Simulation summary

formula & system & theory & remark & core-level Al 2p3/2 binding energy (from the vacuum level of the adsorbate-free surface, calibrated to one measured line) [eV] \\
\hline
Al$_{2}$O$_{3}$ (amorphous, 7.2 surface F per nm²) & surface Al atom (bonded to F and 3 O; 1.6 Å below the adsorbate-free surface's top heavy atom) beside intact adsorbed aniline, adsorbate coverage of 0.90 per nm² & r2SCAN ΔSCF on r2SCAN+rVV10 geometries & its lab check passed, but had no case like this; one small patch, and a learned potential made the glass; the surface is metastable, as it has a lower form; its calibration, in a metal, may not carry over; a bond of the surface opens & 81.11 \\